[HSE06 ΔSCF on r2SCAN+rVV10 geometries] a-SiO2 (4.1 OH/nm²), C atom (in CH4Si; bonded to 3 H and Si) of the adsorbed product of the step O-H* + O-SiH2Me* → (O)2SiHMe* + H2 (earlier: SiH3Me binds at O-H and loses H as H2), surface coverage 0.69 nm⁻² (remark: not checked against measurements; one small patch, and a learned potential made the glass; the surface is metastable, as it has a lower form; the product may have lower forms): core-level C 1s binding-energy shift (relative to C bonded to 3 H and Si in gaseous SiH3Me) = -0.07 eV
[r2SCAN ΔSCF on r2SCAN+rVV10 geometries] clean (0001) surface of β-Si3N4, C atom (bonded to 3 H and N; one of 6 alike) of intact adsorbed HfCp(NMe2)3, surface coverage 0.67 nm⁻² (remark: not checked against measurements; the surface is metastable, as it has a lower form; partly dissociated, with a bond stretched by over 18%; at best metastable, as a reacted form is lower): XPS C 1s chemical shift referenced to C bonded to 3 H and one N in gaseous tris(dimethylamido)cyclopentadienylhafnium = 0.40 eV, C 1s core-level shift in the initial-state approximation, referenced to C bonded to 3 H and N in gaseous tris(dimethylamido)cyclopentadienylhafnium = 1.32 eV, core-hole screening contribution to the C 1s BE shift (referenced to C with 3 H and one N as bonded neighbors in HfCp(NMe2)3 vapor) = -0.92 eV
[PBEsol ΔSCF on r2SCAN+rVV10 geometries] pristine p(2×2)-reconstructed Si(100) with buckled dimers, C atom (in C6H16NSi; bonded to 3 H and C; one of 4 alike) of reacted SiH3(NiPr2) (split into C6H16NSi (on Si) and H (on Si)), surface coverage 0.85 nm⁻² (remark: not checked against measurements; other products may be lower): C 1s core-level shift (CLS) from the line of C with bonds to 3 H and to C in gas-phase SiH3(NiPr2) = 0.08 eV
[r2SCAN ΔSCF on r2SCAN+rVV10 geometries] bare monoclinic HfO2(-111), C atom (in C4H12NSi; bonded to 3 H and C; one of 2 alike) of the adsorbed product of the step SiH2(NEt2)2 → SiH2(NEt2)* + NEt2*, coverage 0.76 per nm² (remark: not checked against measurements; the product may have lower forms): C 1s chemical shift with respect to C bonded to 3 H and C in BDEAS vapor = 0.03 eV, initial-state part of the C 1s shift (relative to C bonded to 3 H and C in gaseous SiH2(NEt2)2) = 1.15 eV, final-state (screening) part of the C 1s shift (relative to C bonded to 3 H and C in gaseous SiH2(NEt2)2) = -1.12 eV
[r2SCAN ΔSCF on r2SCAN+rVV10 geometries] clean Ir(111), C atom (in C8H20N2Si; bonded to N and 3 C; C-N 1.51 Å, C-C 1.52 to 1.53 Å) of reacted SiH2(NHtBu)2 (split into C8H20N2Si (on Ir) and 2 × H (on Ir)), surface coverage 0.63 nm⁻² (remark: not checked against measurements; other products may be lower): core-level C 1s binding-energy shift (relative to C bonded to N and 3 C in gaseous SiH2(NHtBu)2, after adding the adsorbate-free surface's work function) = -0.12 eV, initial-state part of the C 1s shift (relative to C bonded to N and 3 C in gaseous SiH2(NHtBu)2, after adding the adsorbate-free surface's work function) = 1.80 eV, final-state (screening) part of the C 1s shift (relative to C bonded to N and 3 C in gaseous SiH2(NHtBu)2, after adding the adsorbate-free surface's work function) = -1.92 eV
[r2SCAN ΔSCF on r2SCAN+rVV10 geometries] clean (100) facet of the cubic polymorph of TaN (distorted structure), C atom (bonded to 3 H and Al) of intact adsorbed AlMe2Cl, surface coverage 0.65 nm⁻² (remark: not checked against measurements; the thin slab distorts; the surface is metastable, as it has a lower form; the slab is probably too thin, so it may be 0.4 eV off; the hole is probably overscreened in this small cell): ΔBE(C 1s) vs. C bonded to 3 H and Al in AlMe2Cl(g) (adsorbate-free surface work function added) = -2.00 eV, final-state (screening) part of the C 1s shift (relative to C bonded to 3 H and Al in gaseous AlMe2Cl, after adding the adsorbate-free surface's work function) = -1.55 eV
[r2SCAN ΔSCF on r2SCAN+rVV10 geometries] clean W(110), C atom (bonded to 3 C, and to W of the surface) of intact adsorbed Pt(MeCp)Me3, surface coverage 0.88 nm⁻² (remark: not checked against measurements; partly dissociated, with a bond stretched by over 18%; at best metastable, as a reacted form is lower): core-level C 1s binding-energy shift (relative to C bonded to 3 C and Pt in gaseous Pt(MeCp)Me3, after adding the adsorbate-free surface's work function) = -1.01 eV, initial-state part of the C 1s shift (relative to C bonded to 3 C and Pt in gaseous Pt(MeCp)Me3, after adding the adsorbate-free surface's work function) = 1.53 eV, final-state (screening) part of the C 1s shift (relative to C bonded to 3 C and Pt in gaseous Pt(MeCp)Me3, after adding the adsorbate-free surface's work function) = -2.54 eV
[r2SCAN ΔSCF on r2SCAN+rVV10 geometries] bare zinc-blende ZnS(110), C atom (bonded to 2 C and N) of intact adsorbed aniline, surface coverage 0.82 nm⁻² (remark: not checked against measurements): C 1s core-level shift (CLS) referenced to C bonded to N and 2 C atoms in gas-phase PhNH2 = 0.01 eV, initial-state part of the C 1s shift (relative to C bonded to N and 2 C in gaseous aniline) = 1.41 eV, final-state (screening) part of the C 1s shift (relative to C bonded to N and 2 C in gaseous aniline) = -1.40 eV
[PBEsol ΔSCF on r2SCAN geometries] zinc-blende gallium arsenide (space group F-43m), C replacing As next to S replacing As, charge 0, atom: C with 4 Ga at 2.02 to 2.06 Å, part of the defect (remark: such values missed their lab check; one k-point can split like atoms by about 0.3 eV): C 1s core-level binding energy shift relative to substitutional C on the As site in charge state -1 = 0.28 eV
[PBEsol ΔSCF on r2SCAN+rVV10 geometries] bare β-Ga2O3(010), C atom (bonded to 3 H and C) of intact adsorbed EtOH, coverage 0.73 per nm² (remark: not checked against measurements; the surface is metastable, as it has a lower form): ΔEB(C 1s) vs. CH3CH2OH(g) (C atom bonded to 3 H atoms and to C) = 0.03 eV
[PBEsol ΔSCF on r2SCAN+rVV10 geometries] clean Ni(111), C atom (in C2H6N; bonded to 3 H and N; one of 2 alike) of the adsorbed product of the step Ti(NMe2)4 → Ti(NMe2)3* + NMe2*, surface coverage 1.20 nm⁻² (remark: not checked against measurements; the product may have lower forms): core-level C 1s binding-energy shift (relative to C bonded to 3 H and N in gaseous Ti(NMe2)4, a mean over 8 such atoms, after adding the adsorbate-free surface's work function) = -0.51 eV
[r2SCAN ΔSCF on r2SCAN+rVV10 geometries] bare Rh(111), C atom (bonded to H and 2 C, and to Rh of the surface; one of 5 alike) of intact adsorbed aniline, coverage 1.01 per nm² (remark: not checked against measurements): core-level C 1s binding-energy shift (relative to C bonded to H and 2 C in gaseous aniline, a mean over 5 such atoms, after adding the adsorbate-free surface's work function) = -0.44 eV, initial-state part of the C 1s shift (relative to C bonded to H and 2 C in gaseous aniline, a mean over 5 such atoms, after adding the adsorbate-free surface's work function) = 2.29 eV, final-state (screening) part of the C 1s shift (relative to C bonded to H and 2 C in gaseous aniline, a mean over 5 such atoms, after adding the adsorbate-free surface's work function) = -2.73 eV